Computed values

When a free-standing HfO<sub>2</sub> slab (parent phase: monoclinic P21/c, orientation: (001), cation layers: 6) (2×1 lateral cell, bare surfaces) is calculated with r2SCAN+rVV10 (remark: not checked against measurements), the surface energy σ (mean of both faces) is 2.03 J/m², the energy measured from that of the bulk P21/c monoclinic structure is 557.6 meV per cation and the magnitude of the vacuum-level step across the film is 0.00 eV.
We ran PBEsol on r2SCAN+rVV10 geometries on a freestanding (001)-oriented Hf<sub>0.5</sub>Zr<sub>0.5</sub>O<sub>2</sub> thin film 6 cation layers thick, cut from the ferroelectric orthorhombic Pca2_1 phase (polar axis c, Hf and Zr in alternate planes, with 1 × (O replaced by N on the positive face and H⁺ added on the negative face) per 26 Å² cell) (remark: not checked against measurements) and found that its surface energy σ (mean of both faces, relative to the crystal and free NH3 and H2O at 0 K) is 2.25 J/m², its excess energy over the bulk monoclinic (P21/c) polymorph and free NH<sub>3</sub> and H<sub>2</sub>O molecules at 0 K is 674.7 meV per cation and its relative energy of the parent bulk polymorph, referenced to bulk monoclinic P21/c is 55.8 meV per cation.